Within r2SCAN, a free-standing wire, 0.99 nm across and running along [110], of OsAl (Pm-3m, #221) (24-atom Al12Os12 repeat unit, axial transport at 300 K) (remark: not checked against measurements; partly reconstructed from the ideal cut; very sensitive to the Fermi level) is found to have a ballistic conductance for a Fermi level shift of -0.2 eV of 2.07 G₀, a ballistic conductance for a Fermi level shift of -0.1 eV of 1.05 G₀, a ballistic conductance for a Fermi level shift of +0.1 eV of 2.04 G₀ and a ballistic conductance for a Fermi level shift of +0.2 eV of 3.78 G₀. Within rev-vdW-DF2//r2SCAN+rVV10, the reaction O-H* + Ti(OiPr)4 → O-Ti(OiPr)3* + iPrOH (first ligand exchange) on hydroxylated monoclinic-phase HfO2(-111) slab with 2.3 on-top OH, 2.3 bridging OH and 2.3 H2O per nm² (surface cell area 1.31 nm²) (remark: r2SCAN+rVV10 missed its lab check on barriers; a higher saddle may lie on the way; includes a rearrangement after desorption) is found to have an overall energy barrier including desorption (largest rise from any state to a later one) of 0.60 eV. H out-diffusion at the Ti(0001) surface (hydrogen at 1.9 atoms/nm², resurfacing from the most favorable site at most 2.15 Å deep to the most favorable surface site) was studied in r2SCAN+rVV10 on rescaled rev-vdW-DF2 geometries (remark: the same calculation in rev-vdW-DF2 missed its lab check; magnetic, but relaxed without spin), where its overall energy barrier without zero-point correction equals 0.39 eV. The recoil ejection of O from the surface of fluorinated bixbyite In2O3(111), with 10.1 F per nm² (1.78 nm² slab at 0 K, O launched at 8.522 eV along the outward normal from 2.36 Å below the top atom, 4 bonds to substrate In, single run) was studied in r2SCAN molecular dynamics, where its kinetic energy of the oxygen atom's motion normal to the surface at 66.39 fs into the trajectory equals 0.55 eV and its kinetic energy of the oxygen atom's motion normal to the surface at 84.39 fs into the trajectory equals 0.43 eV. Within LAK with a full core hole on r2SCAN geometries, an O atom (of a hydroxyl; neighbours Zn at 2.00 Å (which has 4 O), Zn at 2.04 Å (4 O), In at 2.46 Å (6 O); H at 0.995 Å; 1.0 Å from the defect) at interstitial H (charge +1; as a hydroxyl; nearest metals Zn at 2.5 Å, Zn at 2.5 Å, Zn at 2.6 Å, In at 2.7 Å and In at 3.2 Å) in amorphous InGaZnO_x (In/Ga/Zn molar ratio 2/1/3) (smeared by 1 eV, energy axis anchored to the peak position measured for ZnO) (remark: not checked against measurements; a learned potential made the glass; includes a lasting rearrangement of the glass) is found to have a σ_peak (O K-edge absorption, 1st of 2 peaks) of 1.07 Mb and an O K-edge XAS intensity at the top of peak 2 of 2 (as a cross section) of 1.28 Mb. the reaction Sc(MeCp)3(g) + SiHCl3(g) → ScSi(s) + 3 cyclo[C(CH2)CHCHCHCH](g) + 1/2 H2(g) + 3 HCl(g) was studied in r2SCAN+rVV10//rev-vdW-DF2 (remark: this method missed its lab check, putting depositions too far uphill), where its E_elec(products) − E_elec(reactants) equals 8.65 eV, its ΔG at 200 °C with each gas at 1 bar equals 5.04 eV, its ΔG at 300 °C with each gas at 1 bar equals 4.40 eV and its ΔG at 400 °C with each gas at 1 bar equals 3.75 eV. An O atom (bonded to 4 Zn at 1.96 to 1.99 Å) in amorphous InGaZnO_x (In/Ga/Zn molar ratio 1/3/6) (pristine structure from quench run 6) was studied in LAK on r2SCAN geometries (remark: such values missed their lab check; a learned potential made the glass; the sign means little, as η is near 1), where its electric quadrupole coupling constant C_Q of the O-17 nucleus equals -1.74 MHz. Within RPBE, a single Y adatom on Mo(110) (remark: the same calculation in r2SCAN+rVV10 missed its lab check on metal adatoms) is found to have an adsorption energy referenced to the isolated gas-phase atom (negative if bound) of -4.460 eV. B on Si's site next to vanadium (V, which isn't a vacancy) on Si's site in 4H-SiC (P63mc) (4H polytype, charge -1, spin 1/2, on the hexagonal site of Si and the quasi-cubic site of Si, about C1 symmetry, nucleus: Si with 4 C at 1.87 to 1.90 Å, 3.2 Å from the atom with the most spin) was studied in r2SCAN on HSE06 geometries (remark: the isotropic part lacks core polarization), where its ²⁹Si isotropic hyperfine coupling constant equals -31.8 MHz and its anisotropic HF interaction constant b for ²⁹Si (defined by A∥ = a + 2b) equals -1.84 MHz. Within transition-state theory with Eckart tunneling on CCSD(T)//ωB97X-D3(BJ), the gas-phase reaction CrO2Cl2 + N2H4 → CrO2(NH2NH)Cl + HCl (remark: the same calculation in ωB97M-V missed its lab check on rates; its basis overbinds saddles with such heavy atoms, so the barrier is probably too low) is found to have a log10 of the bimolecular rate constant in cm³/(molecule·s) at 100 °C (high-pressure limit) of -17.1, a log10 of the bimolecular rate constant in cm³/(molecule·s) at 200 °C (high-pressure limit) of -16.6, a log10 of the bimolecular rate constant in cm³/(molecule·s) at 300 °C (high-pressure limit) of -16.3 and a log10 of the bimolecular rate constant in cm³/(molecule·s) at 400 °C (high-pressure limit) of -16.1. the gas-phase protolysis TiCl4 + CH3CH2OH → Ti(CH3CH2O)Cl3 + HCl was studied in ωB97X-D3(BJ), where its R_Ti–Cl (reacting bond in reactant 1) equals 2.16 Å, its Mayer bond order in reactant 1 of the Ti–Cl bond involved in the reaction equals 1.20, its Hirshfeld charge of Ti in the first reactant equals 0.42 e, its length of the reacting H–O bond in the second reactant equals 0.96 Å and its H–O Mayer bond order in the second reactant (reacting bond) equals 0.98. Within PBEsol ΔSCF on r2SCAN+rVV10 geometries, a surface Ga atom (bonded to 3 O, and to Cl of the adsorbate; level with the adsorbate-free surface's top heavy atom) beside reacted Cl2 (split into Cl (on O) and Cl (on Ga)) on adsorbate-free β-Ga2O3(010) (θ = 0.73 nm⁻²) (remark: its lab check passed, but had no case like this; the surface is metastable, as it has a lower form; other products may be lower) is found to have a Ga 2p3/2 chemical shift referenced to the substrate's own Ga 2p3/2 line of 1.01 eV. An O atom (bonded to 1 In and 3 Zn; 3.33 Å from the defect) at an O vacancy holding one H (charge +1; as H on metal; the missing O was bonded to 2 In and 1 Zn; nearest metals Zn at 1.8 Å, In at 2.0 Å, In at 2.3 Å, In at 3.2 Å and Zn at 3.5 Å) in a-In-Zn-O (cation ratio In:Zn = 1:2) was studied in HSE06 on r2SCAN geometries (remark: such values missed their lab check; a learned potential made the glass), where its electric quadrupole coupling constant C_Q of the O-17 nucleus equals -3.97 MHz. Migration of the Ni interstitial in ZrC (Fm-3m, #225) was studied in HSE06 on r2SCAN geometries (remark: not checked against measurements; a hybrid on so coarse a k-mesh is unreliable in a metal), where its activation energy for migration in three dimensions equals 1.03 eV. a shorted capacitor of polar (Pca21) Hf0.5Zr0.5O2 (111) between Rh(111) electrodes (6 cation planes thick, ordered alloy, fcc Rh strained to fit the film, abrupt single-domain model, polarization counted from cubic fluorite, with 1/2 N added for each outermost cation at its top interface) was studied in RPBE on r2SCAN+rVV10 geometries (remark: not checked against measurements), where its average electron barrier of the two contacts, poled up minus poled down equals -0.17 eV and its energy difference between polarization states (up minus down) equals -0.10 J m-2. Within ωB97M-V/SMD//B3LYP-D4 with no outer waters, Y(C6H6O7)(H2O)5⁺ (aq) (square antiprismatic, singlet, ligand bound by 1 alcohol OH and 2 carboxyl O, protonated at carboxyl O and coordinated alcohol O; ligand, in any protonation state: citrate) is found to have an E(HOMO) of -10.059 eV, a lowest virtual orbital energy εL (possibly a diffuse state) of 0.427 eV, a solvation energy from a continuum solvent model of -552.9 kJ/mol and a magnitude of the dipole moment with the center of mass as origin of 28.39 D. Hf_Pt defect in a free-standing 1T-PtSe2 monolayer was studied in HSE06, where its lowest-energy charge state for a mid-gap Fermi level equals 0.00 e and its only stable charge state q equals 0.00 e. a free pair of neutral tantalum and lead atoms (state: lowest found, energy reference: free atoms) was studied in scalar-relativistic ωB97M-V (remark: not checked against measurements; lacks spin-orbit coupling, which matters here), where its interaction energy at a separation of 2 Å equals 3.991 eV, its interaction energy at a separation of 2.2 Å equals 0.469 eV and its interaction energy at a separation of 2.4 Å equals -0.985 eV. the aqueous conversion of [Ru(C2H6O7P2)(H2O)4] (octahedral, singlet, ligand bound by 2 phosphoryl O, protonated at alcohol O and phosphoryl O ×2) to [Ru(C2H6O7P2)(H2O)5] (octahedral, singlet, ligand bound by 1 phosphoryl O, protonated at alcohol O and phosphoryl O ×2) (balanced by liquid water; ligand, in any protonation state: 1-hydroxyethane-1,1-diphosphonate) was studied in PBE0-D3(BJ)/SMD//B3LYP-D4 with no outer waters (remark: not checked against measurements), where its standard Gibbs energy change at 25 °C equals 3.4 kJ/mol. Mg interstitial at the perfect screw dislocation in BN (F-43m, #216) (1/2⟨110⟩ Burgers vector, ⟨110⟩ line direction, most stable core configuration found, defect spacing 10.2 Å along the line) was studied in HSE06 on r2SCAN geometries (remark: not checked against measurements), where its charge transition level ε(0/-2) in the bulk, relative to the VBM equals 4.85 eV. Within r2SCAN, an In atom (with a share of the trapped electrons; neighbours O at 2.20, 2.31, 2.38 and 2.39 Å; nearest metal Zn at 2.74 Å; 3.99 Å from the defect) at interstitial H (charge -1; as a hydroxyl; nearest metals Zn at 2.5 Å, Ga at 2.5 Å, Ga at 2.6 Å, Zn at 2.9 Å and Ga at 3.1 Å) in amorphous InGaZnO_x (In/Ga/Zn molar ratio 1/2/1) (remark: not checked against measurements; a learned potential made the glass; it may ionize in a larger cell; metals trap two of the electrons, and in HSE06 such forms are almost never as stable as charge +1; includes a lasting rearrangement of the glass; without the cell's charged background, about 0.2 eV higher per unit of positive charge; with the core hole its sign may differ) is found to have an initial-state contribution to the In 1s binding energy shift from the average over In atoms in the defect-free film of 0.00 eV and a change in the atom's initial-state In 1s binding energy on introducing the defect of -0.16 eV. an additional yttrium atom in the amorphous ZrO2 matrix (q = +3, mean over supercells) was studied in PBEsol on r2SCAN geometries (remark: not checked against measurements; a learned potential made the glass; a lower path may be missing), where its activation barrier for moving 10 Å from the ground-state site equals 4.24 eV. Within HSE06 on r2SCAN geometries, a Ga atom (bonded to 5 O; 3.71 Å from the defect) at interstitial H (charge -1; as a hydroxyl; nearest metals Zn at 2.5 Å, Ga at 2.5 Å, Zn at 2.6 Å, Ga at 2.7 Å and Zn at 2.8 Å) in a-Ga-Zn-O (cation ratio Ga:Zn = 1:2) (remark: such values missed their lab check; a learned potential made the glass; it may ionize in a larger cell; metals trap two of the electrons, and in HSE06 such forms are almost never as stable as charge +1; the sign means little, as η is near 1) is found to have a ⁷¹Ga C_Q of 30.0 MHz. The (F_O + Hf_Zr) complex in baddeleyite (ZrO2) (charge +1, on the O site with 3 Zr at 2.05 to 2.16 Å, atom: F with 1 Hf at 2.15 Å, 2 Zr at 2.21 to 2.31 Å and 6 O at 2.51 to 2.78 Å, part of the defect) was studied in HSE06 ΔSCF on r2SCAN geometries (remark: such values missed their lab check, which had only other elements), where its F 1s BE shift referenced to the fluorine-on-oxygen defect with charge +1 equals 0.00 eV.